Simulation summary

## rocksalt NPa
rev-vdW-DF2 results
formation energy per atom: -1.83 eV atom⁻¹